First-principles data

Calculations on P21/c HfO2 with 6.25% of the cations replaced by La, charge-balanced by O vacancies at 1.56% site concentration (epitaxially strained to the (001) plane of the polar phase at +1% biaxial strain, in its own lowest-energy orientation, single Hf30La2O63 SQS) with r²SCAN+rVV10 (remark: not checked against measurements) yield a short lattice constant of the pseudocubic cell of 5.094 Å, a median of the three pseudocubic lattice parameters of 5.225 Å and a length of the longest pseudocubic cell edge of 5.316 Å.
Calculations on P21/c HfO2 with 6.25% of the cations replaced by Sc, charge-balanced by O vacancies at 1.56% site concentration (epitaxially strained to the (001) plane of the polar phase at -2% biaxial strain, in its own lowest-energy orientation, single Hf30Sc2O63 SQS) with DFT-LDA (remark: not checked against measurements) yield a short lattice constant of the pseudocubic cell of 4.877 Å, a median of the three pseudocubic lattice parameters of 5.071 Å and a length of the longest pseudocubic cell edge of 5.298 Å.
With r²SCAN, we obtain for ZrO2 (T phase, P42/nmc symmetry) (coherent with the (011) plane of the polar phase at 0% biaxial strain, in its own most stable orientation) (remark: not checked against measurements) a short lattice constant of the pseudocubic cell of 5.086 Å, a median of the three pseudocubic lattice parameters of 5.086 Å and a length of the longest pseudocubic cell edge of 5.286 Å.
Calculations on ZrO2:Si (P21/c monoclinic, Si on 6.25% of cation sites) with the dopants filling neighbouring cation layers in turn, the layers normal to the b axis of the polar phase (Zr30Si2O64 supercell, cell shape and volume relaxed to zero stress) with r²SCAN+rVV10 (remark: not checked against measurements; the monoclinic phase is strongly distorted) yield a short lattice constant of the pseudocubic cell of 5.118 Å, a median of the three pseudocubic lattice parameters of 5.135 Å and a length of the longest pseudocubic cell edge of 5.360 Å.
Calculations on non-polar orthorhombic (Pbcn) HfO2 with N on 6.25% of the anion sites and compensating vacancies on 3.12% of the O sites (Hf32O58N4 supercell, cell shape and volume relaxed to zero stress) with GGA-PBEsol (remark: not checked against measurements) yield a short lattice constant of the pseudocubic cell of 4.972 Å, a median of the three pseudocubic lattice parameters of 5.189 Å and a length of the longest pseudocubic cell edge of 5.613 Å.
With r²SCAN+rVV10, we obtain for tetragonal (P42/nmc) ZrO2 with Ge on 6.25% of the cation sites and uncompensated vacancies on 3.12% of the O sites (stress-free, one quasi-random Zr30Ge2O62 cell) (remark: not checked against measurements) a short lattice constant of the pseudocubic cell of 5.082 Å, a median of the three pseudocubic lattice parameters of 5.083 Å and a length of the longest pseudocubic cell edge of 5.191 Å.
Calculations on t-ZrO2:Y (P42/nmc) with 6.25% Y on the cation sublattice and 1.56% charge-compensating V_O on the O sublattice (epitaxially strained to the (001) plane of the polar phase at 0% biaxial strain, in its own lowest-energy orientation, single Zr30Y2O63 SQS) with GGA-PBEsol (remark: not checked against measurements) yield a short lattice constant of the pseudocubic cell of 5.066 Å, a median of the three pseudocubic lattice parameters of 5.079 Å and a length of the longest pseudocubic cell edge of 5.265 Å.
Calculations on antipolar HfO2, orthorhombic, SG 61 (Pbca) (coherent with the (001) plane of the polar phase at +3% biaxial strain, in its own most stable orientation) with r²SCAN+rVV10 (remark: not checked against measurements) yield a short lattice constant of the pseudocubic cell of 4.874 Å, a median of the three pseudocubic lattice parameters of 5.169 Å and a length of the longest pseudocubic cell edge of 5.388 Å.
Calculations on monoclinic (P21/c) HfO2 with Sc on 12.5% of the cation sites and compensating vacancies on 3.12% of the O sites (clamped to the polar phase's (001) plane at -2% biaxial strain, in its own lowest orientation, one quasi-random Hf28Sc4O62 cell) with r²SCAN (remark: not checked against measurements) yield a short lattice constant of the pseudocubic cell of 4.940 Å, a median of the three pseudocubic lattice parameters of 5.116 Å and a length of the longest pseudocubic cell edge of 5.369 Å.
Calculations on the antipolar Pbca phase of Hf0.5Zr0.5O2 with Al and P substituted on 9.38% and 9.38% of the cation sites, respectively (fully relaxed, single Hf13Zr13Al3P3O64 SQS) with r²SCAN+rVV10 (remark: not checked against measurements) yield a short lattice constant of the pseudocubic cell of 4.953 Å, a median of the three pseudocubic lattice parameters of 5.117 Å and a length of the longest pseudocubic cell edge of 5.201 Å.
With r²SCAN, we obtain for aluminum-substituted tetragonal ZrO2 (P42/nmc) with a cation doping level of 6.25%, a compensating vacancy concentration of 1.56% of O sites and sequential dopant filling of adjacent cation layers parallel to (010) of the ferroelectric phase (Zr30Al2O63 supercell, cell shape and volume relaxed to zero stress) (remark: not checked against measurements) a short lattice constant of the pseudocubic cell of 5.081 Å, a median of the three pseudocubic lattice parameters of 5.085 Å and a length of the longest pseudocubic cell edge of 5.159 Å.
Calculations on monoclinic (P21/c) HfO2 with Ca on 3.12% of the cation sites and compensating vacancies on 1.56% of the O sites (clamped to the polar phase's (111) plane at -2% biaxial strain, in its own lowest orientation, one quasi-random Hf31CaO63 cell) with r²SCAN+rVV10 (remark: not checked against measurements; the monoclinic phase is strongly distorted) yield a short lattice constant of the pseudocubic cell of 5.025 Å, a median of the three pseudocubic lattice parameters of 5.139 Å and a length of the longest pseudocubic cell edge of 5.341 Å.
With GGA-PBEsol, we obtain for Ga,Sc-codoped m-Hf0.5Zr0.5O2 (P21/c), 6.25% Ga and 6.25% Sc per cation site, compensating V_O on 3.12% of O sites (fully relaxed, single Hf14Zr14Ga2Sc2O62 SQS) (remark: not checked against measurements) a short lattice constant of the pseudocubic cell of 5.097 Å, a median of the three pseudocubic lattice parameters of 5.166 Å and a length of the longest pseudocubic cell edge of 5.271 Å.
With HSE, we obtain for monoclinic (P21/c) HfO2 with Gd on 12.5% of the cation sites, Ge on 6.25% of the cation sites and compensating vacancies on 3.12% of the O sites (stress-free, one quasi-random Hf26Gd4Ge2O62 cell) (remark: not checked against measurements; a more distorted form of the stress-free monoclinic phase is lower) a short lattice constant of the pseudocubic cell of 5.137 Å, a median of the three pseudocubic lattice parameters of 5.190 Å and a length of the longest pseudocubic cell edge of 5.365 Å.
With r²SCAN, we obtain for P21/c Hf0.5Zr0.5O2 with 3.12% of the cations replaced by Sr, charge-balanced by O vacancies at 1.56% site concentration (epitaxially strained to the (111) plane of the polar phase at +1% biaxial strain, in its own lowest-energy orientation, single Zr16Hf15SrO63 SQS) (remark: not checked against measurements) a short lattice constant of the pseudocubic cell of 4.957 Å, a median of the three pseudocubic lattice parameters of 5.126 Å and a length of the longest pseudocubic cell edge of 5.318 Å.
With GGA-PBEsol, we obtain for P21/c ZrO2 with 6.25% of the cations replaced by Gd, charge-balanced by O vacancies at 1.56% site concentration (epitaxially strained to the (111) plane of the polar phase at +2% biaxial strain, in its own lowest-energy orientation, single Zr30Gd2O63 SQS) (remark: not checked against measurements) a short lattice constant of the pseudocubic cell of 4.998 Å, a median of the three pseudocubic lattice parameters of 5.143 Å and a length of the longest pseudocubic cell edge of 5.344 Å.